Computed values

r2SCAN+U run on SrAg3Ni4O12 in Im-3 finished: average Bader volume of Ag = 12.5 Å³, average Bader volume of Sr = 13.7 Å³, average Bader volume of Ni = 7.3 Å³, average Bader volume of O = 10.2 Å³
r2SCAN run on Sc6C2O2N in C2/m, monoclinic finished: average Bader volume of Sc = 10.4 Å³, average Bader volume of C = 16.6 Å³, average Bader volume of O = 13.4 Å³, average Bader volume of N = 14.5 Å³